Calculated properties

[LAK ΔSCF on r2SCAN geometries] amorphous multicomponent oxide with In, Ga and Zn cations in a mole ratio of 3:2:1, In atom (neighbours O at 2.00, 2.03, 2.11 and 2.14 Å; nearest metal In at 3.24 Å; 3.63 Å from the defect) at interstitial H (charge +1; as a hydroxyl; nearest metals Ga at 2.4 Å, Zn at 2.5 Å, Ga at 2.8 Å, Zn at 2.9 Å and Ga at 3.1 Å) (remark: not checked against measurements; a learned potential made the glass; without the cell's charged background, about 0.2 eV higher per unit of positive charge): core-level In 3d binding-energy shift (relative to its element's mean in the defect-free film) = 0.14 eV
[r2SCAN+rVV10//rev-vdW-DF2] CH3CH2OH adsorbed on (111)-oriented iridium after prior adsorption of 1.9 C₅H₅ groups per nm², 1.61 nm² cell (remark: the same calculation in rev-vdW-DF2 missed its lab check on clean surfaces; the layer has a lower arrangement that the search missed; the clean surface's cell may differ in width; it binds differently on the clean surface): change in adsorption energy from the clean surface (positive if weaker) = 0.14 eV
[r2SCAN ΔSCF on r2SCAN+rVV10 geometries] OH/H-terminated Ge(100)-(2×1) (one of each per dimer, all OH on the same side of the dimer row), N atom (in C4H12NSi; bonded to 2 C and Si; accepting an H bond from O) of the adsorbed product of the step O-H* + SiH2(NEt2)2 → O-SiH2(NEt2)* + HNEt2, coverage 0.78 per nm² (remark: its lab check passed, but had no case like this; the product may have lower forms): core-level N 1s binding energy (from the vacuum level of the adsorbate-free surface, calibrated to one measured line) = 403.26 eV
[HSE06-D3(BJ)//r2SCAN+rVV10] AlN(10-10), with one F on each top Al and one H on each top N, etch step *Al + *NH2 + HBr(g) → *Al-Br + NH3(g) (HBr turning NH2 into NH3; once the site has reacted with 1 HBr), 0.93 nm² cell (remark: the reference surface relaxed to a lower form; the saddle covers only a later part of the step): computed gap of the thin slab with its surface states (at the transition state) = 4.56 eV
[PBEsol ΔSCF on r2SCAN+rVV10 geometries] silanol-terminated SiO2 (α-cristobalite, (101) face) with 4.9 single ≡Si–OH sites per nm², Si atom (in H3O2Si; bonded to 2 H and O, and to O of the surface) of the adsorbed product of the step O-SiH3* + H2O2 → O-SiH2(OOH)* + H2 (earlier: SiH3(NiPr2) binds at O-H and loses NiPr2 as HNiPr2), coverage 0.61 per nm² (remark: its lab check passed, but had no case like this; the product may have lower forms): core-level Si 2p3/2 binding energy (from the vacuum level of the adsorbate-free surface, calibrated to one measured line) = 107.66 eV, core-level Si 2p3/2 binding-energy shift (relative to the substrate's own line) = -0.75 eV
[optB88-vdW//rev-vdW-DF2] reaction Ru(dmbd)(CO)3* + O* → Ru(CH3C(CH2)C(CH2)CH2)(CO)3* + OH* on Ru(10-15) precovered with 5.9 O per nm², 1.69 nm² cell, dmbd: 2,3-dimethylbutadiene (remark: the same calculation in rev-vdW-DF2 missed its lab check on clean surfaces' barriers; the search may have missed a lower arrangement of the layer; the clean surface was searched harder than the layer; it binds differently on the clean surface; the clean surface's cell may differ in width): energy of the transition state less that on the clean surface, both relative to the gas = 2.20 eV
[r2SCAN+rVV10] (001)-oriented tetragonal P4mm BaTiO3 sandwiched between SrO-terminated SrRuO3(001) (bottom) and Au(001) (top), with the electrodes shorted, 17 cation planes thick, ending in TiO2, cubic perovskite SrRuO3 and fcc Au strained to fit the film, abrupt single-domain model, polarized away from the top interface, at the interface that the polarization points away from (remark: not checked against measurements): distance from the film's outermost cations to the electrode's first plane = 2.52 Å, buckling of the electrode's first plane = 0.00 Å, Bader charge of the nearer half of the electrode = 0.68 e/nm², mean Bader charge of the film's outermost O = -1.20 e, greatest height of the film's O beyond its outermost cations = 0.13 Å
[RPBE//rev-vdW-DF2] SiHCl3* → SiCl3* + H* on the Si-terminated Mo3Si(110) surface with 3.7 N(CH3)2/nm² preadsorbed, 1.35 nm² cell (remark: the layer rearranges into a higher form than its reference, and a lower one may exist; the search may have missed a lower arrangement of the layer; it binds differently on the clean surface; the clean surface's value is doubtful): energy of the transition state less that on the clean surface, both relative to the gas = 1.21 eV
[finite-field PBEsol] hydroxylated monoclinic HfO2(-111), with 2.3 terminal OH and 2.3 bridging OH per nm², those unreacted O-H bonds that were held in place (4 per cell) around the step OH* + aniline → NHPh* + H2O, 1.3 nm² cell (remark: not checked against measurements; each bond is taken as a local mode): summed infrared intensity of their stretches (before the step, field normal to the surface) = 104 km/mol
[r2SCAN on HSE06 geometries] wurtzite gallium nitride, F_N–P_N, charge +1, spin 1/2, about C1 symmetry, nucleus: P with 4 Ga at 2.22 to 2.25 Å, part of the defect, 2.23 Å from the atom with the most spin (remark: this charge is never the stable one; the isotropic part lacks core polarization): isotropic ³¹P hyperfine coupling a = 30.6 MHz, axial ³¹P hyperfine coupling b (A∥ = a + 2b) = 9.54 MHz
[rev-vdW-DF2 on r2SCAN+rVV10 geometries] Ar/1H-WSe2 (one Ar atom, pristine free-standing monolayer) (remark: r2SCAN+rVV10 missed its lab check on the few such cases measured): adsorption energy (in its physisorption well, negative if bound) = -0.108 eV
[RPBE//rev-vdW-DF2] the reaction cyclo[C(CH)CHCHCHCH]* → cyclo[C(C)CHCHCHCH]* + H* on Rh(100): activation barrier from the adsorbed reactant = 0.62 eV
[r2SCAN on r2SCAN+rVV10 geometries] hydroxylated α-Al2O3(1-102), with 4.1 terminal OH and 4.1 bridging OH per nm², Cl atom (bonded to Al of the surface; accepting 2 H bonds from O) of reacted SiMe3Cl (split into C3H9Si (on O) and Cl (on Al)), coverage 0.82 per nm² (remark: other products may be lower): Bader charge of Cl (ground state) = -0.78 e, Bader charge of Cl (with the core hole, counting its charge) = 0.01 e, adsorbate's gain of Bader electrons with the core hole (which overstates the charge transfer) = 0.17
[GGA-PBEsol] Cu (copper) [Fm-3m], Si adatom on the (111) surface, unreconstructed, with the B step (close-packed, with a triangular microfacet), on the vicinal (332) surface with terraces 11.7 Å wide, one Si per 7.6 Å of step, with Si at the step, in an fcc hollow, bonded to 1 Cu of the terrace and 2 Cu of the step's edge (remark: not checked against measurements; on a coarse k-mesh; may be a saddle): energy above its best site at the step = 1.03 eV
[r²SCAN] interstitial oxygen in amorphous gallium zinc oxide (Ga:Zn = 1:5), at a site where it rests at charge 0 as a peroxide ion, with O bonded to Zn at 2.02 Å, Zn at 2.03 Å, Zn at 2.10 Å, and O bonded to Zn at 1.96 Å, Zn at 2.16 Å (remark: a learned potential made the glass; not checked against measurements, and a related check on crystals missed; a single hole may be bound too weakly; one site in one model; a lower form exists; includes a lasting rearrangement of the glass): effective correlation energy U = 0.18 eV
[RPBE//rev-vdW-DF2] reaction Co(iPr-amd)2* → Co(CH3CH(CH2)NC(CH3)NCH(CH3)CH3)(iPr-amd)* + H* on Co/Si-terminated CoSi(100) precovered with 3.8 I per nm², 1.56 nm² cell, iPr-amd: N,N'-diisopropylacetamidinate (remark: the barrier may be too high, as the path starts above the reactants' lowest state; the search may have missed a lower arrangement of the layer; any barrier to entering the layer is left out; may be bound too weakly, as this method favours another spin): energy of the transition state relative to the gas-phase reactant = 2.10 eV